Computed values

4H-SiC, silver at the silicon position, Wyckoff 2b site, 4-fold coordinated by C, mean neighbour distance 1.89 Å; r²SCAN; distance from the Ag atom to its nearest neighbour, C (charge 0) 2.14 Å; displacement of the Ag atom from the lattice site (charge 0) 0.01 Å; distance from the Ag atom to its nearest neighbour, C (charge -1) 2.14 Å; displacement of the Ag atom from the lattice site (charge -1) 0.01 Å; distance from the Ag atom to its nearest neighbour, C (charge -2) 2.14 Å; displacement of the Ag atom from the lattice site (charge -2) 0.01 Å